Computed values

[r2SCAN+rVV10] SiMe4 adsorbed on bare α-quartz SiO2(0001), closed by siloxane bridges, coverage 0.70 per nm², intact: deformation energy of the substrate = 0.00 eV, deformation energy of the adsorbate = 0.01 eV, interaction energy of adsorbate and substrate frozen in their adsorbed geometries = -0.30 eV, dispersion component of the adsorption energy from the nonlocal correlation functional = -0.24 eV
[r2SCAN+rVV10] SiMe3(NHSiMe3) adsorbed on a free monolayer of MoS2, with one top S in 16 missing, coverage 0.72 × 10¹⁴ cm⁻², molecular state: deformation energy of the substrate = 0.00 eV, deformation energy of the adsorbate = 0.01 eV, interaction energy of adsorbate and substrate frozen in their adsorbed geometries = -0.63 eV, dispersion component of the adsorption energy from the nonlocal correlation functional = -0.50 eV
[r2SCAN+rVV10] SiH(NMe2)3 adsorbed on Si(111), with one CH3 on each top Si atom, coverage 0.87 × 10¹⁴ cm⁻², molecular state: deformation energy of the substrate = 0.01 eV, deformation energy of the adsorbate = 0.01 eV, interaction energy of adsorbate and substrate frozen in their adsorbed geometries = -0.49 eV, dispersion component of the adsorption energy from the nonlocal correlation functional = -0.38 eV
[r2SCAN+rVV10] adsorbed NO on a hydroxylated wurtzite ZnO(10-10) slab with 3.0 terminal OH, 3.0 bridging OH and 3.0 H2O per square nanometre, coverage 0.75 × 10¹⁴ cm⁻², molecular state: deformation energy of the substrate = 0.01 eV, deformation energy of the adsorbate = 0.00 eV, interaction energy of adsorbate and substrate frozen in their adsorbed geometries = -0.26 eV, dispersion component of the adsorption energy from the nonlocal correlation functional = -0.13 eV, adsorption ΔZPE = 0.03 eV, highest harmonic ν̃ of the adsorbate = 1930 cm-1
[r2SCAN+rVV10] (allyl)(cyclopentadienyl)palladium adsorbed on bare Cu(111), coverage 1.14 × 10¹⁴ cm⁻², molecular state (remark: partly dissociated, with a bond stretched by over 18%): deformation energy of the substrate = 0.26 eV, deformation energy of the adsorbate = 3.46 eV, interaction energy of adsorbate and substrate frozen in their adsorbed geometries = -5.21 eV, dispersion component of the adsorption energy from the nonlocal correlation functional = -0.81 eV
[r2SCAN+rVV10] iPrOH adsorbed on 4H-SiC(0001), with one H on each top Si atom, coverage 1.02 × 10¹⁴ cm⁻², molecular state: deformation energy of the substrate = 0.00 eV, deformation energy of the adsorbate = 0.00 eV, interaction energy of adsorbate and substrate frozen in their adsorbed geometries = -0.25 eV, dispersion component of the adsorption energy from the nonlocal correlation functional = -0.19 eV
[r2SCAN+rVV10] ClF3 adsorbed on amorphous Al2O3 with 7.2 OH per nm², coverage 0.90 per nm², intact (remark: one small patch, and a learned potential made the glass; the surface is metastable, as it has a lower form; at best metastable, as a reacted form is lower in r2SCAN+rVV10): deformation energy of the substrate = 0.55 eV, deformation energy of the adsorbate = 0.40 eV, interaction energy of adsorbate and substrate frozen in their adsorbed geometries = -2.22 eV, dispersion component of the adsorption energy from the nonlocal correlation functional = -0.30 eV, adsorption ΔZPE = 0.02 eV, highest harmonic ν̃ of the adsorbate = 631 cm-1
[r2SCAN+rVV10] HfCl4 adsorbed on bare C54-TiSi2(001), coverage 0.64 per nm², intact (remark: partly dissociated, with a bond stretched by over 18%; the thin slab distorts; the surface is metastable, as it has a lower form): deformation energy of the substrate = 0.52 eV, deformation energy of the adsorbate = 3.39 eV, interaction energy of adsorbate and substrate frozen in their adsorbed geometries = -7.41 eV, dispersion component of the adsorption energy from the nonlocal correlation functional = -0.60 eV, adsorption ΔZPE = 0.02 eV, highest harmonic ν̃ of the adsorbate = 323 cm-1
[r2SCAN+rVV10] ZrCp(NMe2)3 adsorbed on hydroxylated bixbyite Y2O3(111), with 3.1 bridging OH per nm², coverage 0.52 × 10¹⁴ cm⁻², molecular state: deformation energy of the substrate = 0.87 eV, deformation energy of the adsorbate = 1.77 eV, interaction energy of adsorbate and substrate frozen in their adsorbed geometries = -4.58 eV, dispersion component of the adsorption energy from the nonlocal correlation functional = -0.98 eV
[r2SCAN+rVV10] butanal adsorbed on Ru(0001), with a full layer of H in fcc hollows, coverage 0.99 × 10¹⁴ cm⁻², molecular state (remark: at best metastable, as a reacted form is lower in r2SCAN+rVV10): deformation energy of the substrate = 0.00 eV, deformation energy of the adsorbate = 0.00 eV, interaction energy of adsorbate and substrate frozen in their adsorbed geometries = -0.49 eV, dispersion component of the adsorption energy from the nonlocal correlation functional = -0.36 eV
[r2SCAN+rVV10] EtOH adsorbed on β-Si3N4(0001) with 6.0 NH2 and 6.0 NH per nm², coverage 0.67 × 10¹⁴ cm⁻², molecular state: deformation energy of the substrate = 0.19 eV, deformation energy of the adsorbate = 0.02 eV, interaction energy of adsorbate and substrate frozen in their adsorbed geometries = -0.78 eV, dispersion component of the adsorption energy from the nonlocal correlation functional = -0.16 eV
[r2SCAN+rVV10] hydrogen atom adsorbed on the clean (110) facet of In0.5Ga0.5As, θ = 0.69 nm⁻² (remark: the alloy is an ordered stand-in): deformation energy of the substrate = 1.26 eV, interaction energy of adsorbate and substrate frozen in their adsorbed geometries = -3.13 eV, dispersion component of the adsorption energy from the nonlocal correlation functional = -0.01 eV, adsorption ΔZPE = 0.20 eV, highest harmonic ν̃ of the adsorbate = 2156 cm-1